[PBEsol on r2SCAN+rVV10 geometries] a free-standing (110) film of 8 cation layers cut from monoclinic (P21/c) Hf0.5Zr0.5O2, Hf and Zr in alternate planes, with 3 NH3 taken up on each face per 38 Å² cell (remark: not checked against measurements; some molecules are loosely bound and turn easily; sensitive to the arrangement of H): abs(E_vac(top face) − E_vac(bottom face)) = 0.04 eV